DFT results

| compound | space group | method | result |
|---|---|---|---|
| rhombohedral potassium hexafluoroarsenate | - | DFT-r2SCAN | formation energy from the elements -2.6 eV/atom |
| carbon nitride imide (C2HN3) | - | DFT-PBEsol | total magnetic moment per atom 0.0 μB per atom |
| monoclinic ScRh4Ir | C2/m, no. 12 | DFT-r2SCAN | total magnetic moment per atom 0.0 μB per atom |
| HfTe | P4/nmm | linear response in PBEsol | electron-phonon coupling strength 0.64 |
| rhombohedral K4P3H7 | R3, no. 146 | DFT-HSE06 | calculated smallest direct band-gap energy Eg,dir 3.89 eV |
| monoclinic La2O2(SO4) (lanthanum oxysulfate) | C2/c, no. 15 | r2SCAN+D4 | frequency of the lowest-lying optical mode 87 cm^-1; highest zone-centre phonon wavenumber with the longitudinal-optical (LO) correction 1210 cm^-1; summed width of the hyperbolic frequency windows 491 cm^-1; lowest IR-active phonon frequency 87 cm^-1 |
| monoclinic CuTe2Cl | P21/c, no. 14 | r2SCAN+rVV10 | largest principal effective mass of holes 3.45 m0; splitting between the top two valence bands at the VBM 0.11 eV; closest approach in energy of the next band to the lowest conduction band in the vicinity of the CBM 0.33 eV; smallest separation ΔE_min to the next band for near-edge hole states 0.00 eV; in-plane m*h,min 1.41 m0; in-plane m*h,max/m*h,min 1.1 |
| rhombohedral LiSnP | R-3m, no. 166 | r2SCAN+rVV10 | formation energy from the elements -0.4 eV/atom |